Calculated properties

r²SCAN+rVV10 run on Si(100) 2×1 with both atoms of every dimer bearing one F, etch step (*Si)2SiF2 + HF(g) → (*Si)SiF3 + *SiH (HF breaking the Si-Si back bond; once the site has reacted with 1 F2), 1.18 nm^2 surface supercell finished: zero-point correction to the activation barrier from the adsorbed state = -0.12 eV, ZPE correction to the transition-state energy (vs. separated reactants) = -0.05 eV, ZPVE correction to the adsorption energy before reaction = 0.07 eV, reaction ZPE change, ΔZPE_rxn (product minus separated reactants) = 0.04 eV
r²SCAN+rVV10 run on Si(001)-2×1 with H background coverage around the reaction site and one As atom just beneath that site, reaction SiH2Cl2(g) → SiH2Cl* + Cl* (dissociative adsorption) at the two atoms of one dimer (bare Si and bare Si), periodic surface cell, 2.36 nm² finished: zero-point energy correction to the activation energy from the adsorbed state = -0.01 eV, ZPE correction to the transition state energy, referenced to the separated reactants = 0.00 eV, change in zero-point energy on adsorption, before reaction = 0.01 eV, difference in zero-point energy between the product and the separated reactants (product minus reactants) = 0.02 eV